CuSCN [P6_3mc, #186], S-site Pb; r2SCAN, against HSE06's band edges; defect's donor level, below the conduction-band bottom: 2.15 eV; defect's acceptor level, above the valence-band top: 2.18 eV; defect's deepest level, from the nearer band edge: 1.04 eV
rock-salt ZnO, Ag interstitial defect; a hydrogen-like model (on r2SCAN's band mass) (remark: a hydrogen-like estimate); defect's donor level, below the conduction-band bottom: 0.01 eV; defect's deepest level, from the nearer band edge: 0.01 eV